{"formula": "As2 S3", "sg": "Pnma", "case": "cell parameters taken from Sb2S3", "xc": "r2SCAN+D3(BJ)", "hole effective mass (harmonic mean over directions) [m0]": 1.303}
{"formula": "At1 O4 Y3", "sg": "P4/mmm", "xc": "GGA-PBEsol", "computed band gap Eg [eV]": 1.72}